Computed values

Task: estimate the PBE0 result for a neutral Bi vacancy in SnBi2Sb2Te7 (P-3m1) (36-atom cell).
Answer: net spin moment of the cell 0.999 μB and largest spin moment on one atom 0.062 μB

Q: What does DFT-PBE give for a neutral Al-on-As antisite defect (site 1 of 3) in Al3PAs2 (C222) (24-atom cell) (remark: doubtful)?
A: The net spin moment of the cell is 0.445 μB and the largest spin moment on one atom is 0.045 μB.

Task: estimate the DFT-r2SCAN result for Al replacing Ge (site 2 of 2) in Zr3Ge3N8 (C2) (1 in 6).
Answer: net spin moment of the cell 1 μB and largest spin moment on one atom 0.135 μB

Q: What does DFT-PBEsol give for a neutral In vacancy (site 1 of 3) in Sc3In3GaN7 (Cm) (42-atom cell) (remark: doubtful: the moment doesn't fit the electron count, so bands are partly filled on this k-mesh)?
A: The net spin moment of the cell is 1.985 μB and the largest spin moment on one atom is 0.231 μB.

Task: estimate the DFT (LDA) result for a neutral N-on-Al antisite in a sheet of AlN (32-atom cell) (remark: doubtful).
Answer: net spin moment of the cell 0.414 μB and largest spin moment on one atom 0.074 μB

Q: What does revPBE give for Se replacing S in CeAsS (P4/nmm) (25% Se) (remark: doubtful)?
A: The net spin moment of the cell is 3.171 μB.

Task: estimate the AM05 result for a neutral Zn vacancy in K3ZnH5 (I4/mcm) (36-atom cell).
Answer: net spin moment of the cell 2 μB and largest spin moment on one atom 0.025 μB

Task: estimate the DFT (LDA) result for a neutral Pb-on-Al antisite defect in AlPb2VO6 (Amm2) (40-atom cell) (remark: doubtful: the moment doesn't fit the electron count, so bands are partly filled on this k-mesh).
Answer: net spin moment of the cell 0.702 μB and largest spin moment on one atom 0.167 μB

Q: What does r2SCAN+D3(BJ) give for Sn replacing In (next to 1 In and 3 Se) in ordered InTe0.5Se0.5 (P6_3mc) (1 in 16) (remark: doubtful: the moment doesn't fit the electron count, so bands are partly filled on this k-mesh)?
A: The net spin moment of the cell is 0.762 μB and the largest spin moment on one atom is 0.112 μB.

Task: estimate the DFT (LDA) result for a neutral Sn vacancy in ordered Sn0.5Ge0.5O2 (Cmmm) (24-atom cell) (remark: doubtful).
Answer: net spin moment of the cell 2.093 μB

Q: What does DFT-r2SCAN give for a neutral O vacancy (9-fold site) in SrCeO3 (P3m1) (45-atom cell)?
A: The net spin moment of the cell is 2 μB and the largest spin moment on one atom is 0.335 μB.

Task: estimate the HSEsol result for As substituting for S (next to 3 Ga) in InGaS2 (P-3m1) (25% As) (remark: doubtful).
Answer: net spin moment of the cell 0.280 μB and largest spin moment on one atom 0.090 μB

Task: estimate the DFT-PBE result for Ag substituting for Na in NaFeO2 (C2/m) (1 in 8).
Answer: net spin moment of the cell 0.031 μB and largest spin moment on one atom 3.835 μB

Task: estimate the r2SCAN+D3(BJ) result for Se replacing Cl (next to 2 Zn) in ordered Mg0.5Zn0.5Cl2 (P-4m2) (3.12% Se).
Answer: net spin moment of the cell 1 μB and largest spin moment on one atom 0.542 μB

Task: estimate the DFT-PBEsol result for Sb replacing Zr in BaSrHfZrO6 (I-4) (1 in 4) (remark: doubtful: the moment doesn't fit the electron count, so bands are partly filled on this k-mesh).
Answer: net spin moment of the cell 0.778 μB and largest spin moment on one atom 0.402 μB

Task: estimate the r2SCAN+rVV10 result for Sn replacing Bi in Na3BiO4 (P2/c) (1 in 4).
Answer: net spin moment of the cell 1 μB and largest spin moment on one atom 0.408 μB

Q: What does DFT-HSE06 give for neutral Li at an interstitial site in Ti5SiN8 (I-4) (28-atom cell) (remark: doubtful)?
A: The net spin moment of the cell is 0.000 μB and the largest spin moment on one atom is 0.000 μB.

Q: What does DFT-PBEsol give for Sb replacing Ti in MgB2TiO6 (R-3) (1 in 4)?
A: The net spin moment of the cell is 1 μB and the largest spin moment on one atom is 0.300 μB.

Q: What does DFT-r2SCAN give for Fe replacing Hf in BaHfO2S (P4mm) (1 in 8)?
A: The net spin moment of the cell is 4 μB and the largest spin moment on one atom is 3.041 μB.

Q: What does PW91 give for Br replacing S (site 2 of 4) in ordered W0.75Mo0.25S2 (Pmm2) (1 in 16) (remark: doubtful)?
A: The net spin moment of the cell is 0.000 μB and the largest spin moment on one atom is 0.000 μB.

Q: What does DFT-PBEsol give for Al replacing Ge in α-quartz GeO2 (P3_221) (16.7% Al)?
A: The net spin moment of the cell is 1 μB and the largest spin moment on one atom is 0.227 μB.

Q: What does DFT-PBEsol give for a neutral Zr vacancy in ordered Hf0.5Zr0.5O2 (P-4m2) (24-atom cell)?
A: The net spin moment of the cell is 4 μB and the largest spin moment on one atom is 0.552 μB.

Task: estimate the DFT-PBE result for F replacing O in CsAuO (I4/mmm) (25% F).
Answer: net spin moment of the cell 1 μB and largest spin moment on one atom 0.149 μB

Q: What does DFT-PBE give for a neutral N vacancy (next to 1 In and 5 Sc) in ordered Sc0.5In0.5N (P4/nmm) (32-atom cell) (remark: doubtful)?
A: The net spin moment of the cell is 0.000 μB and the largest spin moment on one atom is 0.000 μB.